At the PET-OMat-S (machine-learned potential) level, neutral W_Co in CoPtW [Imm2, #44] (27-atom cell, from the pure elements) shows an E_f of 1.32 eV.
According to PET-MAD-S 1.6 (machine-learned potential), neutral Ag_Ca in Ag5CaLa4 [P4/mmm, #123] (40-atom cell, from the pure elements) has an E_f of 1.02 eV.
At the r²SCAN level, neutral V_Bi in BiCu2Sc2 [P4/mbm, #127] (30-atom cell, from the pure elements) shows an E_f of 2.62 eV.
At the GGA-PBEsol level, neutral V_Ni in Ag2Al3Ni [P-6m2, #187] (24-atom cell, from the pure elements) shows an E_f of 1.25 eV.
According to TM, neutral V_Ta in S2Se2SnTa [P-3m1, #164] (24-atom cell, from the pure elements) (remark: doubtful: it includes the strain energy of another functional's geometry) has an E_f of 3.36 eV.
At the HSE level, neutral Zr_Hf in C2Hf2NZr [P-3m1, #164] (24-atom cell, from the pure elements) (remark: doubtful: it includes the strain energy of another functional's geometry) shows an E_f of 0.02 eV.
At the PBEsol+D3(BJ) level, neutral V_In (site 2 of 3) in Ga5In3Se7Te [P3m1, #156] (48-atom cell, from the pure elements) (remark: doubtful: it includes the strain energy of another functional's geometry) shows an E_f of 2.06 eV.
According to r²SCAN+D3(BJ)+SOC, neutral V_Al (next to 8 Ag and 4 Al) in Ag4Al3Cu [P2/m, #10] (32-atom cell, from the pure elements) (remark: doubtful: it includes the strain energy of another functional's geometry) has an E_f of 0.61 eV.
At the GGA-PBEsol level, neutral Te_Tl (8-fold site) in AgTe2Tl3 [P2_1/c, #14] (24-atom cell, from the pure elements) shows an E_f of 1.13 eV.
At the GGA-PBEsol level, neutral Pd_i in AuPd8Sn6 [R-3, #148] (30-atom cell, from the pure elements) shows an E_f of -0.87 eV.
According to WC, neutral Y_Sc in Mg2ScY3 [P4/mmm, #123] (54-atom cell, from the pure elements) (remark: doubtful: it includes the strain energy of another functional's geometry) has an E_f of -0.13 eV.
At the GGA-PBEsol level, neutral V_As (next to 3 Ga and 1 In) in As2Ga3In3Sb4 [Cm, #8] (36-atom cell, from the pure elements) (remark: doubtful) shows an E_f of 2.23 eV.